Calculated properties

* CsTlRuF<sub>6</sub> (Imm2, no. 44): r2SCAN avg. Bader charge (Cs) 0.95 e, avg. Bader charge (Tl) 0.88 e, avg. Bader charge (Ru) 2.19 e, avg. Bader charge (F) -0.67 e
* Zr<sub>4</sub>ZnP (P4/mcc, no. 124): r2SCAN elastic constant C<sub>11</sub> 195 GPa, elastic constant C<sub>12</sub> 77.8 GPa, elastic constant C<sub>13</sub> 93.7 GPa, elastic constant C<sub>33</sub> 173 GPa, elastic constant C<sub>44</sub> 89.8 GPa, elastic constant C<sub>66</sub> 59.3 GPa
* PdCuAu5 (Cmmm): r2SCAN optical dielectric constant (real part, 633 nm) -8.6, imaginary part of the dielectric function at 633 nm 13
* Rb<sub>2</sub>InCrBr<sub>6</sub> (Fm-3m, no. 225): r2SCAN+U+rVV10 formation energy -1.35 eV per atom